Formula, Case, Method, Remark, ¹⁷O A_iso [MHz], Anisotropic part b of the ¹⁷O hyperfine interaction (A∥ = a_iso + 2b) [MHz], Quadrupolar coupling constant χ of oxygen-17 [MHz], η, Site spin magnetisation (Voronoi-cell integration) [electrons], net p-electron spin within the atom's projector augmented-wave sphere [electrons]
antiferrodistortive SrTiO3, "Cr_Ti defect, charge 0, spin 1, about C1 symmetry, nucleus: O with 1 Ti at 1.92 Å, 1 Cr at 1.96 Å and 2 Sr at 2.68 to 2.69 Å, 1.96 Å from the atom with the most spin", HSE06, some of the distortion may be the host's own, 1.65, 1.98, -3.02, 0.03, 0.030, 0.013